When Fe incorporated on the Ge sublattice in GeSi3 [P-4m2] (an ordered alloy) is calculated with DD-RSH-CAM, the distance from the Fe atom to its nearest neighbour, Si (charge 0) is 2.43 Å, the displacement of the Fe atom from the lattice site (charge 0) is 0.01 Å, the distance from the Fe atom to its nearest neighbour, Si (charge -1) is 2.43 Å and the displacement of the Fe atom from the lattice site (charge -1) is 0.02 Å.